Compound	Symmetry	Case	Functional	Remark	Result
mono-F-terminated Ge(110), one F per top-layer Ge	-	etch step (*Ge)GeF3 + H(g) → *Ge• + GeHF3(g) (H• breaking the last Ge-Ge back bond; once the site has reacted with 2 F2), surface area of 1.36 nm² per cell	HSE06-D3(BJ)//r2SCAN+rVV10 with a ωB97M-V cluster correction	not checked against measurements	energy of adsorption before the reaction step (negative if bound) 0.02 eV
bond scission in TiBr₄* yielding TiBr₃* + Br* on Al-terminated Al₃Ti(110) after adsorption of an additional 17.1 Al atoms nm⁻²	-	in-plane cell area 1.4 nm²	rev-vdW-DF2	DFT didn't follow the whole path	TS Ti···Br distance (bond cleavage) 2.43 angstrom; magnitude of the TS imaginary frequency with the slab atoms held fixed 26 cm^-1; net atomic Bader charges summed over the adsorbate in the transition state -0.61 e; zero-point energy correction to the forward activation energy -0.01 eV
the reaction Al(Cp)* → Al* + (Cp)* on Al-terminated NiAl(100)	-	-	RPBE//rev-vdW-DF2	this method puts whole depositions too far uphill; an adsorbate's ring lies on the surface, and has nearly left its metal	reaction energy at infinite separation of the adsorbed species -1.07 eV
Re migration along the fcc Rh Σ11 (113)[11̄0] symmetric tilt GB	-	-	r2SCAN	this method missed its lab check	activation energy for migration of the Re–vacancy pair on Rh sites along [11̄0] 1.32 eV; activation energy for migration of the Re–vacancy pair on Rh sites along [332̄] 2.43 eV
Ni substituting for Al at the Σ5 (310)[001] symmetric tilt grain boundary in CsCl-type IrAl	-	substituting for Al 2.0 Å from the boundary plane, one solute atom per 0.85 nm²	r2SCAN	not checked against measurements	energy change on moving the solute from a substitutional site in bulk IrAl to the segregation site 0.42 eV
h-BN	P63/mmc	Al on B's site next to Be on B's site, at the measured lattice, charge +1, spin 1, about C1 symmetry, nucleus: Al with 4 N at 1.77 to 2.01 Å, part of the defect, 1.79 Å from the atom with the most spin	HSE06	the isotropic part lacks core polarization	principal ²⁷Al hyperfine coupling of smallest magnitude -19.6 MHz; aluminum-27 A-tensor principal value ranked second by magnitude -25.0 MHz; aluminum-27 A-tensor principal value with the largest magnitude -25.9 MHz
amorphous InGaO_x (In/Ga = 1/5)	-	Ga atom (bonded to 5 O; to 4 O without the defect; 3.80 Å from the defect) at an O vacancy holding one H (charge +1; as H on metal; the missing O was bonded to 3 Ga; nearest metals Ga at 1.8 Å, Ga at 2.0 Å, Ga at 2.1 Å, Ga at 3.1 Å and Ga at 3.6 Å)	LAK on r2SCAN geometries	such values missed their lab check; a learned potential made the glass	nuclear quadrupole coupling constant C_Q of ⁷¹Ga -20.0 MHz
rhombohedral LaAlO3	R-3c	N on O's site next to N on O's site, charge +3, C1 symmetry, local vibrational mode: the only one, mainly a stretch of N-N	RPBE at r2SCAN's lattice	its lab check passed, but had no case like this	harmonic vibrational frequency 1768 cm^-1
BCl₃/α-cristobalite SiO₂(101) with 4.9 NH₂ nm⁻²	-	molecular adsorbate, areal density 0.61 nm⁻²	r2SCAN+rVV10	the surface is metastable, as it has a lower form	min. d(B–N), adsorbate B to surface N 1.57 angstrom; maximum change in B–Cl bond length upon adsorption 0.118 angstrom
CH₃CH₂O* on tmm-precovered Ru(0001) (2.9 tmm/nm²)	-	1.02 nm² cell, tmm: trimethylenemethane	RPBE//rev-vdW-DF2	the same calculation in rev-vdW-DF2 missed its lab check on clean surfaces	formation energy E_f with respect to gaseous CH₄, H₂O and H₂ 2.91 eV; change in adsorption energy relative to the clean surface (positive = weaker binding) 1.08 eV
amorphous GaZnO_x (Ga/Zn = 1/2)	-	O atom (bonded to 2 Ga and 2 Zn at 1.84 to 2.30 Å), pristine, quenched model 6	HSE06 on r2SCAN geometries	such values missed their lab check; a learned potential made the glass	¹⁷O C_Q 3.12 MHz
monoclinic HfO₂	P2₁/c	N_{O}–V_{O} center, 3-fold Hf-coordinated O site (mean distance 2.08 Å) and 3-fold Hf-coordinated O site (mean distance 2.08 Å), total magnetic moment 0 μB for q = +3 and 1 μB for q = +2, metastable configuration for q = +2	DD-r2SCAN	one charge is never the lowest (negative U); such values missed their lab check	emission bandwidth at 0 K for electron capture by a center of charge +3 0.50 eV
amorphous In-Ga oxide (In:Ga = 1:1)	-	O atom (bonded to 1 In and 2 Ga; to 2 In and 2 Ga without the defect; 2.78 Å from the defect) at an O vacancy with one H 3.3 Å away (charge -1; as H on metal; the missing O was bonded to 1 In and 2 Ga; the metals nearest to the vacant site are In at 1.5 Å, Ga at 1.7 Å, Ga at 2.7 Å, Ga at 3.5 Å and In at 3.7 Å)	HSE06 on r2SCAN geometries	such values missed their lab check; a learned potential made the glass; metals trap two of the electrons, and in HSE06 such forms are almost never as stable as charge +1	¹⁷O C_Q 6.38 MHz
amorphous In-Ga-Zn oxide (In:Ga:Zn = 3:1:1)	-	O atom (bonded to 2 In and 1 Ga; 3.87 Å from the defect) at an O vacancy holding one H (charge -1; as H on metal; the missing O was bonded to 4 In; nearest metals In at 2.2 Å, In at 2.3 Å, In at 2.5 Å, In at 2.6 Å and Ga at 3.5 Å)	LAK on r2SCAN geometries	such values missed their lab check; a learned potential made the glass; it may ionize in a larger cell; metals trap two of the electrons, and in HSE06 such forms are almost never as stable as charge +1	¹⁷O C_Q -3.23 MHz
GaAs	-	Wᵢ, M_tot = 1 μ_B at q = +1, M_tot = 0 μ_B at q = 0	r2SCAN	this method missed its lab check	transition level ε(+/0) measured from the VBM 0.71 eV; transition level ε(+/0) measured down from the CBM 0.25 eV
amorphous oxide with a metal composition of In:Ga:Zn = 2:3:1	-	Ga atom (neighbours O at 1.82, 1.83 and 1.83 Å; H at 1.64 Å; nearest metal Ga at 3.14 Å; 1.64 Å from the defect) at an O vacancy holding two H (charge +2; as one H on metal and a hydroxyl; the missing O was bonded to 1 In and 2 Ga; nearest metals Ga at 1.9 Å, In at 2.1 Å, Ga at 2.5 Å, In at 3.1 Å and Ga at 3.5 Å)	r2SCAN	not checked against measurements; a learned potential made the glass; without the cell's charged background, about 0.2 eV higher per unit of positive charge; with the core hole its sign may differ	initial-state Ga 1s core-level shift (CLS) from the mean Ga binding energy in the defect-free film 0.20 eV; initial-state gallium 1s core-electron binding energy minus that of the same atom without the defect 0.51 eV
the gas-phase silylation SiH3N(CH3)2 + Si2Cl6 → SiH3SiCl3 + SiCl3N(CH3)2	-	-	ωB97X-D3(BJ)	-	change in entropy from reactants to products at 298 K and 1 bar 14.6 J/(mol K); zero-point vibrational energy contribution to the heat of reaction -0.1 kJ/mol
ligand-exchange pathway from ReF₆ + AlH₃ to ReHF₅ + AlH₂F in the gas phase	-	-	PW6B95-D3(BJ)//ωB97X-D3(BJ)	not checked against measurements; strong spin-orbit coupling is left out	transition-state enthalpy (298 K, doublet, step 1 of 2) relative to infinitely separated reactants -12.6 kJ/mol
solution-phase Si-Si bond oxidation of SiH(SiH₃)₂-SiH₃ (Si cluster model, oxidizer: H₂O₂, solvent: water)	-	etchant 1 mol dm⁻³, 1 additional explicit solvent water, stepwise oxidation	PBE0-D3(BJ)/SMD//B3LYP-D4	this method missed its lab check	activation free energy at 25 °C (largest rise from the reactants or any earlier minimum) 142.1 kJ/mol; log10(k_Eyring/s⁻¹) per bond at 25 °C with 1 mol/L etchant -12.1
O vacancy near the SiO₂/strained-Si₀.₇₅Ge₀.₂₅(001) interface, strain set by Si	-	2.0 Å into the amorphous SiO2 from interface 1, total charge 0, reaction: Si-Si + NH3 → Si-NH2 + H-Si	HSE06	one path at one site in one model; an end point may not be fully relaxed; more than one step, with one saddle converged; the path dips below its end; not checked against measurements	barrier height for the reverse reaction 1.00 eV
Si₄₀C₄₄H₆₀ model of a-SiC:H at 42 at% H	-	reaction Si-CH3 + H2S → Si-SH + CH4 of one molecule with one Si-CH3 bond, at a representative 1.88 Å Si–C bond, with the attacked Si coordinated by 4 C, and the leaving C by 3 H and 1 Si at 106°, 108° and 120° to that bond	transition-state theory on r2SCAN+rVV10	not checked against measurements; the glass is a bond-switching model; no tunnelling or back reaction	log₁₀(k0/s⁻¹) at 900 °C, with the zero-point term absorbed into the prefactor k0 13.4
4H-SiC(0001) with 1 ML of OH atop the surface Si atoms	-	band of the O-H stretch of weakly hydrogen-bonded OH bonded to Hf and Si (one mode per cell) at the reacting site after the step O-H* + HfCl4 → O-HfCl3* + HCl, in-plane cell area of 1.0 nm²	PBEsol	an idealized termination; the product may have lower forms	harmonic frequency 3429 cm^-1
a 2-atom Mg cluster on Si(100)-(2×1), with one H on each dimer atom	-	lowest form found, unreacted with the surface	rev-vdW-DF2	the same calculation in r2SCAN+rVV10 missed its lab check; the intact adatom is only metastable	Eb = [n E_adatom/slab − E_cluster/slab − (n − 1) E_slab]/n 0.10 eV; energy cost of splitting off one atom as an isolated adatom 0.21 eV
O vacancy close to the Si(001)/HfSiO₄ interface	-	7.1 Å into the amorphous HfSiO4 from interface 1, the upper (001) face of Si against HfSiO4, total charge +1, reaction: H in the O vacancy → the vacancy + H on a nearby anion	HSE06 + transition-state theory with a kT/h prefactor	one path at one site in one model; not checked against measurements	base-10 logarithm of the zero-point-corrected forward rate in s⁻¹ at 125 °C -19.0; base-10 logarithm of the zero-point-corrected forward rate in s⁻¹ at 400 °C -5.7